DFT results

Sr2AlSbO6 (Fm-3m), (111) surface, ending in half a plane of Al over SrO3 by r²SCAN => E_SS − E_V (filled surface states) 0.43 eV, energy of the lowest unoccupied surface state below the CBM 0.35 eV, half the trace of the surface stress tensor (tensile positive) -2.6 N/m
InNa3Cl6 (0001) surface (P-31c, no. 163), Na-terminated, with 3 Cl beneath by r2SCAN+rVV10 => Δz of surface Na (positive away from the slab center) -1.88 Å
NbScO4 (Pnc2, no. 30), point defect Zr(Sc) by r2SCAN with HSE06 band edges (remark: further charges may be stable) => emission bandwidth at room temperature for hole capture by a center of charge 0 0.62 eV
InZn3AgS5 (021) surface (P1, no. 1), AgZn3InS4-terminated, with S beneath, from the bulk band edges by HSE => ionization potential 6.53 eV